First-principles data

We ran PBEsol on trigonal NbWCN (P3m1) (remark: doubtful) and found that its phonon resistivity ρph perpendicular to c at T = 300 K is 20.67 μΩ·cm, its ρph(300 K) along c is 29.42 μΩ·cm, its EPC constant λ is 0.112 and its mean free path of electrons at 300 K is 20.54 nm.
When C15 TaV2 (Fd-3m) ((001)-plane biaxial strain: +3%, cell clamped out of plane) is calculated with PBEsol (remark: doubtful), the phonon resistivity ρph perpendicular to c at T = 300 K is 111.2 μΩ·cm, the ρph(300 K) along c is 97.07 μΩ·cm, the EPC constant λ is 1.004 and the mean free path of electrons at 300 K is 1.491 nm.